## SnCoGe in F-43m, No. 216, (1 1 0) facet, 14.5 Å thin film
HSE results
calculated band-gap energy: 0.00 eV

## ordered Cd0.2Hg0.4Zn0.4Te in C2, No. 5, (1 0 0) facet, 5.0 Å thin film
HSE results
calculated band-gap energy: 2.59 eV

## BaMnP in P4/nmm, No. 129, (1 0 0) facet, 9.4 Å thin film
HSE results
calculated band-gap energy: 0.00 eV

## MgCu2SiS2Se2 in Fmm2, No. 42, (1 1 0) facet, 13.8 Å thin film
r²SCAN results
calculated band-gap energy: 1.43 eV

## Ta2Ni3Al in P63/mmc, No. 194, (10-10) facet, 12.6 Å thin film
v2-sregTM results
calculated band-gap energy: 0.00 eV

## V2MoPd in P4/mmm, No. 123, (1 1 0) facet, 8.7 Å thin film
r2SCAN+SOC results
calculated band-gap energy: 0.00 eV

## Y2Pd2Cu3 in C2/m, No. 12, (1 0 0) facet, 13.3 Å thin film
r²SCAN results
calculated band-gap energy: 0.00 eV

## CsK2Cl3 in Immm, No. 71, (0 1 0) facet, 6.6 Å thin film
r²SCAN results
calculated band-gap energy: 5.54 eV